pre-reactive complex for the protonolysis reaction PtF6 + H2O2 → Pt(OOH)F5 + HF in the gas phase, triplet by ωB97X-D3(BJ) → distance between the Pt and F atoms whose bond is broken in the reaction 2.01 Å, Mayer bond order for the platinum–fluorine bond that undergoes cleavage in the reaction 0.46, distance between the H and O atoms whose bond is broken in the reaction 1.16 Å, Mayer bond order for the hydrogen–oxygen bond that undergoes cleavage in the reaction 0.60, separation of the platinum and oxygen atoms between which the reaction forms a bond 3.67 Å, Mayer bond order of the Pt–O bond formed in the reaction 0.00